Computed values

[ωB97M-V/SMD//B3LYP-D4] the first transition state in the aqueous cleavage of the Sc-N bond of Sc(OH)2(H2O)-NHSc(OH)2(H2O) (a cluster model of ScN) by HCl, 3 further explicit waters, etchant at 1 mol/L, its parts already together, a path on which the metal first binds the new group; at this point: Sc-Cl forms: WBI(Sc–N_leaving) = 0.48, charge of the central Sc in Knizia's intrinsic atomic orbital scheme = 1.40 e, intrinsic atomic orbital (IAO) charge of the departing nitrogen = -1.01 e, Sc-Cl Wiberg bond order (forming bond) = 0.14